{"compound": "rhombohedral Rb2Sr(SeO4)2", "space_group": "#166", "method": "r²SCAN", "bulk modulus B [GPa]": 42}
{"compound": "hexagonal NbCoRu intermetallic", "space_group": "#194", "method": "r²SCAN", "bulk modulus B [GPa]": 249}
{"compound": "tetragonal NiRh2Zn4 intermetallic", "space_group": "#139", "method": "r²SCAN", "bulk modulus B [GPa]": 156}
{"compound": "orthorhombic Sc3SiS2", "space_group": "#71", "method": "r²SCAN", "bulk modulus B [GPa]": 94}